We ran HSE06-D3(BJ)//r2SCAN+rVV10 on the etch step SF6(g) → 3 F (each on 1 Al) + SF3 (on 1 N) (SF6 breaking its S-F bond) on bare (10-10) surface of AlN (0.93 nm² cell) (remark: its electronic state is in doubt) and found that its calculated band gap of the thin slab at the transition state, including surface states is 0.87 eV.
When the etch step (*NH)2(*O)Si(OH) + H2O(g) + H2O(g) → (*NH)(*O)Si(OH)2 + *NH2 + H2O(g) (H2O breaking the Si-N back bond, with a second H2O as the proton's relay) on amorphous Si2N2O with 1.7 NH2, 3.4 OH and 3.4 NH per nm² (at the Si that starts bonded to O at 1.62, O at 1.66, N at 1.70 and N at 1.73 Å, whose 1.73 Å bond breaks, 1.18 nm² cell) is calculated with HSE06-D3(BJ)//r2SCAN+rVV10 (remark: one patch of a glass that a learned potential made; one site of one small amorphous model; the surface is metastable, as it has a lower form), the calculated thin-slab bandgap (before the etch step, surface states included) is 5.19 eV, the HOMO level of the slab before the etch step (E_vac = 0) is -6.25 eV and the position of the slab's lowest empty level prior to reaction, with the vacuum level set to zero is -1.06 eV.
When the etch step (*O)SiF3 + H2O(g) → *OH + SiF3(OH)(g) (H2O breaking the last Si-O back bond; once the site has reacted with 2 HF) on (10-10) α-quartz SiO2 bearing 7.6 vicinal OH groups per nm² (1.31 nm² cell) is calculated with HSE06-D3(BJ)//r2SCAN+rVV10, the calculated thin-slab bandgap (before the etch step, surface states included) is 7.29 eV, the HOMO level of the slab before the etch step (E_vac = 0) is -9.28 eV, the position of the slab's lowest empty level prior to reaction, with the vacuum level set to zero is -2.00 eV, the calculated band gap of the thin slab at the transition state, including surface states is 7.17 eV, the calculated E_LUMO − E_HOMO of the reacted thin slab (surface states counted, any gas product removed) is 7.42 eV and the highest occupied energy level of the slab relative to vacuum after the reaction step and removal of any gaseous product is -9.48 eV.
When the etch step (*N)SiF3 + HF(g) + NH3(g) → *NH + NH3(g) + SiF4(g) (HF breaking the last Si-N back bond, with NH3 as the proton's relay; once the site has reacted with 2 HF) on a-Si3N4 surface model with 4.3 NH2 sites and 4.3 NH sites per nm² (at the Si that starts bonded to F at 1.58, F at 1.58, F at 1.58 and N at 1.67 Å, whose 1.67 Å bond breaks, 1.16 nm² cell) is calculated with HSE06-D3(BJ)//r2SCAN+rVV10 (remark: one patch of a glass that a learned potential made; one site of one small amorphous model; the surface is metastable, as it has a lower form), the calculated thin-slab bandgap (before the etch step, surface states included) is 4.66 eV, the HOMO level of the slab before the etch step (E_vac = 0) is -5.77 eV and the position of the slab's lowest empty level prior to reaction, with the vacuum level set to zero is -1.10 eV.
We ran HSE06-D3(BJ)//r2SCAN+rVV10 on the etch step *OH + *OH → *O + H2O(g) (H2O forming from OH and a neighbouring OH; once the site has reacted with 2 HF) on bare rutile SnO2(110) (1.29 nm² cell) (remark: sensitive to the slab's thickness) and found that its calculated band gap of the thin slab at the transition state, including surface states is 2.36 eV, its calculated E_LUMO − E_HOMO of the reacted thin slab (surface states counted, any gas product removed) is 2.28 eV, its highest occupied energy level of the slab relative to vacuum after the reaction step and removal of any gaseous product is -9.13 eV and its E_LUMO − E_vac of the slab (after the step, any gaseous product desorbed) is -6.86 eV.
We ran HSE06-D3(BJ)//r2SCAN+rVV10 on the etch step *TiF + HCl(g) → *TiF-Cl + H (on 1 O), where Cl is shared with Ti (HCl splitting its H-Cl bond) on anatase TiO2(101), fluorinated, with 5.2 terminal F and 5.2 bridging F nm⁻² (at a site with one Ti that starts bonded to O at 1.86, O at 1.93, O at 1.93, O at 1.96, O at 2.00 and F at 1.98 Å, 1.16 nm² cell) and found that its calculated thin-slab bandgap (before the etch step, surface states included) is 4.07 eV, its HOMO level of the slab before the etch step (E_vac = 0) is -10.55 eV, its position of the slab's lowest empty level prior to reaction, with the vacuum level set to zero is -6.48 eV, its calculated band gap of the thin slab at the transition state, including surface states is 2.83 eV and its calculated bandgap of the thin slab with surface states in the adsorbed-product configuration is 3.15 eV.
We ran HSE06-D3(BJ)//r2SCAN+rVV10 on the reaction O-H* + Al(acac)3 → O-Al(acac)2* + Hacac (first ligand exchange) on hydroxylated Al2O3(0001) of the α phase, with 15.3 bridging OH groups per nm² (1.37 nm² cell) (remark: crowded by its periodic images; other bonds change too) and found that its calculated thin-slab band gap including surface states at the transition state is 4.12 eV.
We ran HSE06-D3(BJ)//r2SCAN+rVV10 on the etch step (*Ge)2(*GeH)Ge• + SF4(g) → (*Ge)2(*GeH)GeF + SF3(g) (the dangling bond taking F from SF4) on (2×1)-reconstructed Ge(100) surface with each dimer atom capped by a single H (1.28 nm² cell) (remark: a structure isn't fully relaxed; its k-points omit Γ, so the gap may be too wide) and found that its calculated E_LUMO − E_HOMO of the reacted thin slab (surface states counted, any gas product removed) is 1.75 eV, its highest occupied energy level of the slab relative to vacuum after the reaction step and removal of any gaseous product is -5.41 eV and its E_LUMO − E_vac of the slab (after the step, any gaseous product desorbed) is -3.66 eV.